Calculated properties

Within LC-ωPBE-D3(BJ)/SMD//B3LYP-D4, the aqueous reaction CH3C(O)OOH + SiF3(CH2SiH3) → CH3COOH + SiF3(OCH2SiH3) (undissociated molecules at 1 mol/L in pure water, no explicit solvent) (remark: checked against only a few measurements) is found to have a Gibbs free energy of reaction at 25 °C of -291.4 kJ mol⁻¹.
O_i near the a-HfO2/a-SiO2 interface (6.0 Å from interface 1 in a-HfO2, bonded to 2 O for q = +2 and to 3 Hf for q = -2) was studied in TASK (remark: one site in one model; the same calculation in HSE06 missed its lab check), where its Hubbard U of the defect level, U_eff, with q = +1 as the middle charge state equals 0.06 eV.
Within RPBE on rescaled PBEsol geometries, the ledge along [1-11] on the (110)-oriented surface of WSi2 (C11b, (1×1), step height one layer) (remark: the same calculation in r2SCAN+rVV10 missed its lab check) is found to have an isolated-step energy per unit length (extrapolated from terrace widths of 5.9 to 13.7 Å) of 62.0 meV/Å.
An O atom (of a hydroxyl; neighbours Ga at 2.01 Å (which has 5 O), In at 2.13 Å (5 O), In at 2.44 Å (6 O); H at 0.982 Å; 0.98 Å from the defect) at interstitial H (charge -1; as a hydroxyl; nearest metals Ga at 2.3 Å, Ga at 2.5 Å, In at 2.6 Å, Ga at 2.6 Å and In at 2.9 Å) in amorphous In-Ga mixed oxide with a molar In-to-Ga ratio of 1:1 was studied in r2SCAN (remark: not checked against measurements; a learned potential made the glass; metals trap two of the electrons, and in HSE06 such forms are almost never as stable as charge +1; includes a lasting rearrangement of the glass; without the cell's charged background, about 0.2 eV higher per unit of positive charge; with the core hole its sign may differ), where its initial-state O 1s core-level shift (CLS) from the mean O binding energy in the defect-free film equals 0.23 eV and its O 1s BE shift (initial state only, same atom, defective minus pristine) equals 0.46 eV.
Within LDA + Kubo-Greenwood on PBEsol geometries, Ru30Ta45C25 (amorphous) (simulated melt quench, clamped nuclei) (remark: the same calculation in r2SCAN missed its lab check on glasses; a learned potential made the glass) is found to have a residual (temperature-independent) part of the resistivity of 173 micro-ohm cm.
Within binary-encounter-Bethe (BEB) theory on G0W0 levels//ωB97X-D3(BJ), gaseous Bi(NH2)3 (name: triamidobismuth) (remark: not checked against measurements) is found to have an electron kinetic energy at the ionisation cross-section peak (E_peak) of 69 eV.
cubic SiC in F-43m, no. 216 (pure shear stress on the (001) plane in the [100] direction) was studied in PBEsol (remark: the same calculation in r2SCAN missed its lab check; the crystal gives way abruptly), where its ideal shear strength (first maximum of the true stress) equals 60.0 GPa.
Within PBEsol on HSE06 geometries, a defect pair of a missing Ga atom and Be substituting for Ga in α-GaN (charge -2, spin 1, about C1 symmetry, nucleus: Ga with 4 N at 1.92 to 1.96 Å, 5.23 Å from the atom with the most spin) (remark: the isotropic part lacks core polarization) is found to have a ⁶⁹Ga isotropic hyperfine coupling of -38.7 MHz and an anisotropic part (A∥ − a_iso)/2 of the ⁶⁹Ga hyperfine interaction of 0.63 MHz.
interstitial C near the interface of SiO2 on the polar faces of 4H-SiC (4.5 Å into the amorphous SiO2 from interface 2, the C face, (000-1), of 4H-SiC against SiO2, bonded to 1 O + 1 Si at charge +2, bonded to 1 O + 2 Si at charge -2) was studied in HSE06 (remark: one site in one model; includes a wider rearrangement of the stack; its rebonding leaves an atom further out short of a bond; involves a charge that breaks a bond of the interface's own; not converged with the cell's size; this method missed its lab check), where its Et − Ev (0/-1), 4H-SiC equals 3.07 eV, its energy of the 4H-SiC CBM above the 0/-1 transition level equals 0.06 eV, its (0/-1) charge transition level above the a-SiO2 VBM equals 5.26 eV and its conduction band minimum of amorphous SiO2 minus the (0/-1) charge transition level equals 2.22 eV.
Within ωB97M-V//r2SCAN+rVV10, BCl3 on the bare Si(111) (2×2) adatom–rest-atom surface (0.65 intact molecules per nm²) (remark: the same calculation in r2SCAN+rVV10 missed its lab check; at best metastable, as a reacted form is lower in r2SCAN+rVV10) is found to have an adsorption energy E_ads (negative = exothermic) of -1.61 eV.
Within ωB97M-V/SMD//B3LYP-D4, the attack of aqueous F⁻, accompanied by NH4⁺, on SiGe (modeled by the GeH(SiH3)(OH)-SiH3 cluster) with rupture of the Ge–Si bond (direct mechanism with no adduct intermediate, 3 additional explicit waters, preformed etchant complex at 1 mol/L) (remark: this method missed its lab check) is found to have a Gibbs free energy of the reactant complex relative to the separated reactants at 25 °C of 26.7 kJ mol⁻¹, a Gibbs energy with respect to the infinitely separated reactants of the intermediate with the bond cleaved and a new group attached to the centre at 25 °C of 131.5 kJ mol⁻¹, a Gibbs energy ΔG of transition state 2 (transfer of hydrogen) relative to the infinitely separated reactants at 25 °C of 133.7 kJ mol⁻¹ and a Gibbs energy ΔG of the post-reactive complex relative to the reactants at infinite separation (25 °C) of 12.2 kJ mol⁻¹.
Within optB86b-vdW on r2SCAN geometries, Be diffusion by exchange with a vacancy in hexagonal MoP in P-6m2, no. 187 (at a Mo lattice site with a paired Mo vacancy, rich limits bounded by the pure elements or by spontaneously forming vacancies, no competing compounds included) (remark: the same calculation in r2SCAN missed its lab check; a structure wasn't relaxed in its final electronic state; an upper bound; diffusion in real samples may be far faster) is found to have a Mo-rich activation energy for diffusion via equilibrium vacancies of 5.82 eV and a P-rich activation energy for diffusion via equilibrium vacancies of 4.45 eV.